Calculated properties

- Hf2RuAu6 (001) surface (C2/m, #12), 12.4 Å film: DFT-r2SCAN surface energy 1.5 J m⁻²
- SrInClBr2 (010) surface (P2_1/m, #11), 14.1 Å film: PET-OMAD-S (machine-learned potential) surface energy 0.2 J m⁻²
- L12 TiIr3 (Pm-3m), (311) surface, 4.6 Å film: PET-MAD-S 1.6 (machine-learned potential) surface energy 3.2 J m⁻²
- Ag2AsSe3 (Imm2), (010) surface, 12.0 Å film: PET-MAD-S 1.6 (machine-learned potential) surface energy 0.2 J m⁻²
- ScTiAg4 (110) surface (P4/mmm, #123), 9.7 Å film: SevenNet-l3i5 (machine-learned potential) surface energy 0.9 J m⁻²
- Co2PdNi2 (110) surface (I4/mmm, #139), 7.2 Å film: DFT-r2SCAN surface energy 2.1 J m⁻²
- V5MnFe4 (P4/mmm), (110) surface, 6.0 Å film: DFT-PBEsol surface energy 2.8 J m⁻²
- CdPo (F-43m), (110) surface, 9.5 Å film: DFT (LDA) (remark: doubtful: it includes the strain energy of another functional's geometry) surface energy 0.3 J m⁻²
- TaVMoC2 (11-20) surface (R3m, #160), 7.6 Å film: HISS+SOC (remark: doubtful: it includes the strain energy of another functional's geometry) surface energy 3.3 J m⁻²
- Zr2MoGe2 (100) surface (P4/mbm, #127), 6.8 Å film: rev-vdW-DF2 (remark: doubtful: it includes the strain energy of another functional's geometry) surface energy 2.3 J m⁻²
- NbW5Mo4 (110) surface (P4/mmm, #123), 8.9 Å film: DFT-HSE06 (remark: doubtful: it includes the strain energy of another functional's geometry) surface energy 3.5 J m⁻²
- BaSnBi2 (110) surface (Cmcm, #63), 9.0 Å film: MACE-MPA-0 (machine-learned potential) surface energy 0.4 J m⁻²
- NbW2Mo (110) surface (F-43m, #216), 6.7 Å film: HSE12 (remark: doubtful: it includes the strain energy of another functional's geometry) surface energy 3.6 J m⁻²
- Au2SnBi (100) surface (Pmmn, #59), 11.0 Å film: vdW-DF3-opt1 (remark: doubtful: it includes the strain energy of another functional's geometry) surface energy 0.8 J m⁻²
- CoCuInBi (010) surface (Pmc2_1, #26), 11.0 Å film: vdW-DF2 (remark: doubtful: it includes the strain energy of another functional's geometry) surface energy 0.1 J m⁻²
- Zr3Co2PtAl3 (10-10) surface (P-62m, #189), 12.0 Å film: rVV10 (remark: doubtful: it includes the strain energy of another functional's geometry) surface energy 2.3 J m⁻²
- CaInClBr2 (100) surface (Cmcm, #63), 8.5 Å film: HISS (remark: doubtful: it includes the strain energy of another functional's geometry) surface energy 0.3 J m⁻²
- CaRh2Ge2 (I4/mmm), (100) surface, 4.1 Å film: DFT (LDA) (remark: doubtful: it includes the strain energy of another functional's geometry) surface energy 1.6 J m⁻²
- Pd2Te3 (10-10) surface (P-3m1, #164), 3.5 Å film: MACE-MPA-0 (machine-learned potential) surface energy 0.2 J m⁻²
- PtAg3 (I4/mmm), (100) surface, 8.1 Å film: HSE12s+SOC (remark: doubtful: it includes the strain energy of another functional's geometry) surface energy 1.0 J m⁻²
- double perovskite MgLa2PtO6 (010) surface, 5.6 Å film: r²SCAN+D3(BJ)-ATM surface energy 1.7 J m⁻²
- Pb4SnSe5 (Immm), (100) surface, 8.6 Å film: DFT-PBEsol surface energy 0.3 J m⁻²
- PtCu4 (001) surface (I4/m, #87), 7.4 Å film: DFT (LDA) (remark: doubtful: it includes the strain energy of another functional's geometry) surface energy 2.0 J m⁻²
- CoPt3Cu2 (110) surface (Pmm2, #25), 8.7 Å film: EAM (force field) surface energy 2.1 J m⁻²
- CoCu8 (100) surface (I4/mmm, #139), 11.3 Å film: DFT (LDA) (remark: doubtful: it includes the strain energy of another functional's geometry) surface energy 2.5 J m⁻²
- VMo (001) surface (P4/nmm, #129), 12.2 Å film: DFT (LDA) (remark: doubtful: it includes the strain energy of another functional's geometry) surface energy 3.8 J m⁻²
- SrAu2P (100) surface (I-4m2, #119), 8.7 Å film: DFT-HSE06 (remark: doubtful: it includes the strain energy of another functional's geometry) surface energy 0.7 J m⁻²
- Pd2Si (100) surface (P4/nmm, #129), 3.7 Å film: DFT-r2SCAN surface energy 1.3 J m⁻²
- TaCu (110) surface (P4/nmm, #129), 7.9 Å film: DFT-HSE06 (remark: doubtful: it includes the strain energy of another functional's geometry) surface energy 2.2 J m⁻²
- Zr3Te (110) surface (P4/mmm, #123), 10.5 Å film: HISS (remark: doubtful: it includes the strain energy of another functional's geometry) surface energy 1.5 J m⁻²
- In2AlAs3 (100) surface (C2, #5), 12.6 Å film: DFT-r2SCAN surface energy 0.7 J m⁻²
- RbMnSe2 (100) surface (I-4m2, #119), 7.9 Å film: vdW-DF-cx (remark: doubtful: it includes the strain energy of another functional's geometry) surface energy 0.5 J m⁻²